Computed values

Calculations on an Au-on-Co substitution (site 2 of 2) in Co3NiSi8 [No. 65] (substituted fraction x = 1/6) with r²SCAN yield a mean density of states in a window of roughly ±0.4 eV centred on EF of 0.184 states/eV per atom.
Calculations on the (001) face of monoclinic NiWO4 (slab thickness = 4.9 Å) with PBE+U (remark: doubtful: it includes the strain energy of another functional's geometry) yield an E_surf of 1.06 J m⁻².
With r²SCAN, we obtain for a neutral Rh interstitial in Al2Rh [No. 123] (24 atoms/cell) a maximum displacement of a host atom from its unrelaxed position of 0.111 Å.
With r²SCAN, we obtain for ZrTaVSi6 [P2] a crystallographic density Dx of 6.245 g/cm³, a mean NN distance of 2.540 Å, a unit-cell edge length a of 4.750 Å, a cell parameter along the b axis of 6.578 Å, a lattice constant c of 4.798 Å and a lattice angle β of the conventional cell of 119.3 degrees.
Calculations on a sheet of ordered PbSe0.75S0.25 with r²SCAN yield an electron affinity χ of 2.86 eV.
With GGA-PBEsol, we obtain for IrO2 [Pa-3] a mean density of states in a window of roughly ±0.4 eV centred on EF of 0.610 states/eV per atom.
With revPBE, we obtain for a Sb-on-Sn substitution (next to 4 Sn) in Sn2SiGe3 [No. 156] (substituted fraction x = 1/12) (remark: doubtful: it includes the strain energy of another functional's geometry) a substitution energy E_sub of 0.08 eV.
With r²SCAN, we obtain for a neutral vacant O site in a sheet of MgTiO3 (30 atoms/cell) a thickness between the outermost atoms of 3.884 Å, a mean outward NN displacement Δr around the defect of 0.746 Å and a maximum displacement of a host atom from its unrelaxed position of 1.590 Å.